With r2SCAN+rVV10, we obtain for polar orthorhombic (Pca21) HfO2 with La on 12.5% of the cation sites and compensating vacancies on 3.12% of the O sites (clamped to the polar phase's (111) plane at +2% biaxial strain, in its own lowest orientation, one quasi-random Hf28La4O62 cell) (remark: the best-oriented polar phase is strongly distorted) an effective CN of La of 7.3, an average bond length of La of 2.454 Å, an effective CN of Hf of 6.4, an average bond length of Hf of 2.133 Å, an effective CN of O of 3.2 and an average bond length of O of 2.146 Å.
Calculations on the breaking of the In-N bond in a cluster model of InN, In(OH)₂(H₂O)-NHIn(OH)₂(H₂O), on reaction with HF in the aqueous phase (pathway with the entering group first bound to the metal, at 1 M etchant with 3 more explicit waters) with ωB97M-V/SMD//B3LYP-D4 (remark: this method missed its lab check; includes the metal's uptake of water; the metal may hold too few waters; forms with a further bridge, which can be much lower, were left out) yield a Gibbs free energy of the reactant complex relative to the separated reactants at 25 °C of -65.5 kJ mol⁻¹, a ΔG‡ of the second TS (In–N scission with H transfer, 25 °C) measured from the separated reactants of -10.5 kJ mol⁻¹ and a free energy of the product complex with respect to the isolated reactants at 25 °C of -82.5 kJ mol⁻¹.
With r2SCAN, we obtain for Ca on Ga's site next to Si on Ga's site in wurtzite GaN in P63mc (charge 0, C1 symmetry, local vibrational mode: the 9th highest of 9, in a phonon gap) (remark: its lab check passed, but had no case like this) a harmonic vibrational frequency shift on substituting ³⁰Si for the defect's ²⁸Si of -5.8 cm⁻¹ and an isotopic shift in harmonic frequency on replacing ¹⁴N with ¹⁵N at a site 1.80 Å from the defect's Si of -1.8 cm⁻¹.
Calculations on an O atom (neighbours In at 2.12 Å (which has 5 O), In at 2.15 Å (5 O), In at 2.21 Å (5 O), In at 2.58 Å (7 O)) in amorphous In-Ga oxide (In:Ga = 3:1) (defect-free, quenched sample 5, 1 eV broadening, energy scale calibrated to ZnO's measured peak) with r2SCAN with half a core hole (remark: such values missed their lab check; a learned potential made the glass) yield an O K-edge absorption threshold (taken at a cross-section of 0.25 Mb) of 530.86 eV, a center of gravity of the O K-edge absorption from 528 to 548 eV of 538.13 eV, a position of the 1st of 3 absorption peaks at the O K edge of 532.8 eV, a position of the 2nd of 3 oxygen K-edge absorption peaks of 536.6 eV and an O K-edge XANES peak position (peak 3 of 3) of 543.7 eV.